compound; space group; system; functional; remark; result
monoclinic HfO2; -; [001]–[010] shear strain: +5.4%; PBE; doubtful; directionally averaged hole effective mass (harmonic mean) 2.598 m₀
BiNaTe2; No. 160; -; PBEsol; -; directionally averaged hole effective mass (harmonic mean) 0.291 m₀
GaIn3O6; Pm; +3% uniaxial strain along [100], other dimensions held; optB88-vdW; doubtful; directionally averaged hole effective mass (harmonic mean) 2.047 m₀
CdF2; P42/mnm; -; PW91; doubtful; directionally averaged hole effective mass (harmonic mean) 2.774 m₀
F3NiRb; No. 221; -; PBEsol; doubtful; directionally averaged hole effective mass (harmonic mean) 8.561 m₀
CdMgO6Zn4; No. 10; +1.6% (001) biaxial strain, out-of-plane dimension fixed; r²SCAN; doubtful; directionally averaged hole effective mass (harmonic mean) 0.757 m₀
HfO4Sn; No. 113; -; GLLB-SC; -; directionally averaged hole effective mass (harmonic mean) 1.546 m₀
NaCl-type SrTe; -; +1.6% (001) biaxial strain, out-of-plane dimension fixed; PBEsol+SOC; -; directionally averaged hole effective mass (harmonic mean) 0.296 m₀
ordered Si0.5Ge0.5Se0.5S1.5; No. 1; -; GLLB-SC; doubtful; directionally averaged hole effective mass (harmonic mean) 1.330 m₀
ordered Si0.5Ge0.5; No. 15; P = 2 GPa; GFN1-xTB (tight binding); doubtful: the gap is so narrow that the bands may be inverted; directionally averaged hole effective mass (harmonic mean) 0.184 m₀
O4Rb4Sn; No. 2; uniaxial strain ε = +1% along [100]; WC; doubtful; directionally averaged hole effective mass (harmonic mean) 2.671 m₀
BaSr2P2O8; R-3m; -; RPBE; -; directionally averaged hole effective mass (harmonic mean) 2.165 m₀
AlGaIn2OS5; No. 8; uniaxial strain ε = -2.4% along [010]; PBEsol; doubtful; directionally averaged hole effective mass (harmonic mean) 0.613 m₀
HfZr2GeO8; P-4m2; -; PBE; -; directionally averaged hole effective mass (harmonic mean) 1.444 m₀
Ga2AlB3N6; R3; -; r2SCAN+rVV10; -; directionally averaged hole effective mass (harmonic mean) 1.139 m₀
In2O3; No. 148; [0001]–[11-20] shear strain: +1.8%; BLYP+D3(BJ); doubtful; directionally averaged hole effective mass (harmonic mean) 2.352 m₀
HfP2S6; No. 43; -; PBEsol; -; directionally averaged hole effective mass (harmonic mean) 1.494 m₀
clinopyroxene CaMgO6Si2; -; +2% (001) biaxial strain, out-of-plane dimension fixed; r²SCAN; -; directionally averaged hole effective mass (harmonic mean) 1.977 m₀
ordered GaP0.2As0.8; No. 119; -; PBEsol; -; directionally averaged hole effective mass (harmonic mean) 0.098 m₀
BaBiCl8La; No. 5; +2% axial strain along [010] at fixed cross-section; PBEsol; -; "directionally averaged hole effective mass (harmonic mean) 1.671 m₀; strain energy 2.301 meV atom⁻¹; σ (uniaxial, tension positive) 1.556 GPa"
SnSiO4; Pmma; at 4.5 GPa; PBE; doubtful; directionally averaged hole effective mass (harmonic mean) 1.540 m₀
ordered W0.75Mo0.25O3; No. 107; -1% (001) biaxial strain; PW91; doubtful: the gap is so narrow that the bands may be inverted; directionally averaged hole effective mass (harmonic mean) 1.594 m₀
MgAl2S2Se2; R-3m; -0.8% biaxial strain in the (0001) plane; LDA; -; "directionally averaged hole effective mass (harmonic mean) 0.880 m₀; strain energy 1.146 meV atom⁻¹; average in-plane normal stress (+ tensile, − compressive) -1.064 GPa"
ordered Ga0.5Al0.5P; No. 156; uniaxial strain ε = -0.5% along [0001]; PBE; -; "directionally averaged hole effective mass (harmonic mean) 0.323 m₀; strain energy 0.262 meV atom⁻¹; σ (uniaxial, tension positive) -0.800 GPa"
anhydrite (CaSO4); Cmcm; +0.5% biaxial strain in the (100) plane; PBEsol; doubtful; directionally averaged hole effective mass (harmonic mean) 3.550 m₀
AlYO3; P3m1; -; r²SCAN; -; directionally averaged hole effective mass (harmonic mean) 1.373 m₀
Al8As7Sb; Pm; -; r²SCAN; -; directionally averaged hole effective mass (harmonic mean) 0.329 m₀
AlAsPY; No. 160; -; SCAN; -; directionally averaged hole effective mass (harmonic mean) 0.407 m₀
Fe2GeS2Se; No. 7; uniaxial strain ε = -1.6% along [001]; PBEsol; doubtful; directionally averaged hole effective mass (harmonic mean) 0.563 m₀
La2BiAlO6; Fm-3m; -; r²SCAN; doubtful; directionally averaged hole effective mass (harmonic mean) 1.460 m₀
AlBAs2; I212121; -2% uniaxial strain along [001]; PBEsol; -; "directionally averaged hole effective mass (harmonic mean) 0.255 m₀; strain energy 2.192 meV atom⁻¹; σ (uniaxial, tension positive) -1.914 GPa"
akimotoite (MgSiO3); R-3; -2% biaxial strain in the (0001) plane; PBEsol; doubtful; directionally averaged hole effective mass (harmonic mean) 2.843 m₀